Simulation summary

[r2SCAN] beta-trisilicon tetranitride, Si(i) center, μ_tot(q = -3) = 1 μB, μ_tot(q = -4) = 0 μB, q = -3 in a metastable atomic configuration (remark: an unsure charge correction; such values missed their lab check): 0 K emission peak width (FWHM) for capture of a VBM hole by the -4 charge state = 0.58 eV
[HSE06] α-aluminium oxide in R-3c, Ru(Al) center, spin-polarized, total moment 3 μB at charge state +2 and 2 μB at charge state +1 (remark: such values missed their lab check): luminescence band width at 0 K for capture of an electron by the defect with charge +2 = 0.71 eV
[HSE06] α-quartz silicon dioxide in P3_221, Au(i) center, spin-polarized, total moment 1 μB at charge state +2 and 0 μB at charge state +1 (remark: such values missed their lab check): luminescence band width at 0 K for capture of an electron by the defect with charge +2 = 0.61 eV
[DD-r²SCAN] diamond cubic elemental silicon in Fd-3m, Y(i) center, spin-polarized, total moment 1 μB at charge state +2 and 2 μB at charge state +1 (remark: the spin is unsure; such values missed their lab check): luminescence band width at 0 K for capture of an electron by the defect with charge +2 = 0.09 eV, 0 K emission peak width (FWHM) for capture of a VBM hole by the +1 charge state = 0.10 eV
[HISS] monoclinic hafnium dioxide, La(Hf)-V(O) complex, 3-fold Hf-coordinated O site, mean distance 2.08 Å, total magnetic moment 0 μB for q = +1 and 1 μB for q = 0 (remark: the host also self-traps holes; such values missed their lab check): 0 K emission peak width (FWHM) for capture of a VBM hole by the 0 charge state = 0.53 eV
[HISS] 4H-carborundum, As(Si)-V(C) complex, hexagonal-site C plus hexagonal-site Si, spin moment 0 μB at q = +1, 1 μB at q = 0 (remark: such values missed their lab check): 0 K emission peak width (FWHM) for capture of a VBM hole by the 0 charge state = 0.37 eV
[DD-r²SCAN] monoclinic indium gallium zinc oxide in P2/m, Re(Ga) center, ordered-cation model, N↑ − N↓ equivalent to 1 μB at q = +3 and 2 μB at q = +2 (remark: such values missed their lab check): luminescence band width at 0 K for capture of an electron by the defect with charge +3 = 0.53 eV
[HISS] monoclinic zirconium oxide in P2_1/c, Ge(Zr) center, spin-polarized, total moment 1 μB at charge state -1 and 0 μB at charge state -2 (remark: one charge is never the lowest (negative U); the host also self-traps holes; such values missed their lab check): 0 K emission peak width (FWHM) for capture of a VBM hole by the -2 charge state = 0.62 eV
[HSE06] beta-gallia, Hg(Ga) center, 6-fold O-coordinated Ga site, mean distance 2.00 Å, total magnetic moment 2 μB for q = +1 and 1 μB for q = 0 (remark: such values missed their lab check): luminescence band width at 0 K for capture of an electron by the defect with charge +1 = 0.46 eV
[HISS] wurtzite GaN in P63mc, Cd on Ga's site next to a vacancy of N, net spin 1 μB at charge +1 and 0 μB at charge 0 (remark: one charge is never the lowest (negative U); such values missed their lab check): luminescence band width at 0 K for capture of an electron by the defect with charge +1 = 0.41 eV
[r2SCAN] zinc-blende gallium(III) arsenide in F-43m, Ru(Ga) center, spin-polarized, total moment 0 μB at charge state +1 and 1 μB at charge state 0 (remark: such values missed their lab check): luminescence band width at 0 K for capture of an electron by the defect with charge +1 = 0.11 eV, 0 K emission peak width (FWHM) for capture of a VBM hole by the 0 charge state = 0.11 eV
[HISS] zinc-blende SiGe, Mn(Si) center, ordered alloy, total magnetic moment 3 μB for q = 0 and 4 μB for q = -1 (remark: may be a broken-symmetry spin state; such values missed their lab check): 0 K emission peak width (FWHM) for capture of a VBM hole by the -1 charge state = 0.07 eV
[DD-r²SCAN] hafnon (hafnium orthosilicate), V(Hf) center, spin-polarized, total moment 1 μB at charge state -3 and 0 μB at charge state -4 (remark: one charge is never the lowest (negative U); such values missed their lab check): luminescence band width at 0 K for capture of an electron by the defect with charge -3 = 0.66 eV
[DD-r²SCAN] monoclinic hafnium zirconate in Pc, V(O) center, O site, CN = 2 Hf + 2 Zr, ⟨d⟩ = 2.19 Å, M = 1 μB (q = -1) and 0 μB (q = -2) (remark: the host also self-traps holes; such values missed their lab check): 0 K emission peak width (FWHM) for capture of a VBM hole by the -2 charge state = 0.48 eV
[HSE06] wurtzite aluminium nitride in P6_3mc, Y(Al)-V(Al) complex, μ_tot(q = -1) = 2 μB, μ_tot(q = -2) = 1 μB, q = -2 in a metastable atomic configuration (remark: such values missed their lab check): 0 K emission peak width (FWHM) for capture of a VBM hole by the -2 charge state = 0.45 eV